When Ni₂AuAgPb₄ in P2/m is calculated with DFT-r2SCAN (remark: doubtful), the electronic density of states near the Fermi level (within about 0.2 eV) is 0.572 states/eV per atom.
We ran LAK on Sc₃CoAg₂ in P4/mmm (+2.25% equibiaxial strain in (001)) and found that its electronic density of states near the Fermi level (within about 0.2 eV) is 0.601 states/eV per atom, its spin polarization near the Fermi level is 12.63 % and its largest on-site spin moment is 1.512 μ_B.
When L12 ScIr₃ in Pm-3m (at p = 2 GPa) is calculated with DFT (LDA), the electronic density of states near the Fermi level (within about 0.2 eV) is 0.980 states/eV per atom, the mean carrier speed at the Fermi energy is 4.211 10⁵ m/s, the Hill-averaged shear modulus GH is 138.9 GPa, the E_VRH is 360.8 GPa, the C11 is 405.8 GPa and the C12 is 244.4 GPa.
When SrCu in P63/mmc is calculated with DFT (LDA), the electronic density of states near the Fermi level (within about 0.2 eV) is 0.578 states/eV per atom.
When MgHf₂Pt₄Zn in R-3m (+1.2% [0001] uniaxial strain) is calculated with DFT-r2SCAN, the electronic density of states near the Fermi level (within about 0.2 eV) is 0.464 states/eV per atom, the total energy per atom referenced to zero strain is 1.080 meV per atom and the uniaxial normal stress (compression negative) is 1.590 GPa.
When CdO (cadmium(II) oxide) in Fm-3m (-0.8% equibiaxial strain in (001)) is calculated with DFT-PBEsol, the electronic density of states near the Fermi level (within about 0.2 eV) is 0.194 states/eV per atom, the mean carrier speed at the Fermi energy is 2.338 10⁵ m/s, the total energy per atom referenced to zero strain is 1.176 meV per atom and the average in-plane stress (tensile positive) is -1.766 GPa.
We ran DFT-r2SCAN on La₂CuAu₃Sn₄ in P-4m2 and found that its electronic density of states near the Fermi level (within about 0.2 eV) is 0.366 states/eV per atom.
We ran DFT (LDA) on Co₂Pd₂Ni in I4mm and found that its electronic density of states near the Fermi level (within about 0.2 eV) is 1.119 states/eV per atom, its spin polarization near the Fermi level is -56.48 %, its largest on-site spin moment is 1.740 μ_B and its μ_orb of the most magnetic element is 0.077 μ_B.